compound; symmetry; case; theory; conduction band minimum below the vacuum level [eV]
InAl2P3(100) surface; Imm2, orthorhombic; 5.9 Å film; DFT-PBEsol; 5.0